DFT results

Task: estimate the r²SCAN result for Nb6VSn in Pm-3.
Answer: Nb 4d PDOS at EF (states/eV/Nb atom) 0.68, V 3d PDOS at EF (states/eV/V atom) 0.62, Sn 5s PDOS at EF (states/eV/Sn atom) 0.013 and Sn 5p PDOS at EF (states/eV/Sn atom) 0.069

Q: What does r²SCAN give for Mg2Pd9Ag in P4/mmm?
A: The Pd 4d PDOS at EF (states/eV/Pd atom) is 1.05 and the Ag 4d PDOS at EF (states/eV/Ag atom) is 0.066.

Task: estimate the r²SCAN result for CaCu3Ga4 in P4/mmm.
Answer: Ca 3d PDOS at EF (states/eV/Ca atom) 0.38, Cu 3d PDOS at EF (states/eV/Cu atom) 0.097, Ga 4s PDOS at EF (states/eV/Ga atom) 0.061 and Ga 4p PDOS at EF (states/eV/Ga atom) 0.37

Task: estimate the r²SCAN result for LaZn2 in P63/mmc.
Answer: La 5d PDOS at EF (states/eV/La atom) 0.76, La 4f PDOS at EF (states/eV/La atom) 0.12 and Zn 3d PDOS at EF (states/eV/Zn atom) 0.009

Q: What does r²SCAN give for Mn2Pd3 in I4/mmm?
A: The Mn 3d PDOS at EF (states/eV/Mn atom) is 0.15 and the Pd 4d PDOS at EF (states/eV/Pd atom) is 0.14.

Q: What does r²SCAN give for Fe5Ga2B2 in Cmce?
A: The Fe 3d PDOS at EF (states/eV/Fe atom) is 0.55, the Ga 4s PDOS at EF (states/eV/Ga atom) is 0.032, the Ga 4p PDOS at EF (states/eV/Ga atom) is 0.18 and the B 2p PDOS at EF (states/eV/B atom) is 0.17.

Q: What does r²SCAN give for Sc6SbSe5 in C2/m?
A: The Sc 3d PDOS at EF (states/eV/Sc atom) is 0.96, the Sb 5s PDOS at EF (states/eV/Sb atom) is 0.004, the Sb 5p PDOS at EF (states/eV/Sb atom) is 0.12 and the Se 4p PDOS at EF (states/eV/Se atom) is 0.058.

Task: estimate the r²SCAN result for LaMn6Sn4Ge2 in P6/mmm.
Answer: La 5d PDOS at EF (states/eV/La atom) 0.69, La 4f PDOS at EF (states/eV/La atom) 0.089, Mn 3d PDOS at EF (states/eV/Mn atom) 0.78, Sn 5s PDOS at EF (states/eV/Sn atom) 0.070, Sn 5p PDOS at EF (states/eV/Sn atom) 0.32 and Ge 4s PDOS at EF (states/eV/Ge atom) 0.053